First-principles data

Formula; Functional; Reduction potential vs. Li [V]; Q_red (first step, Li uptake) [mAh/g]
pyrochlore Mn2Lu2O7; r²SCAN+U; 2.88; 62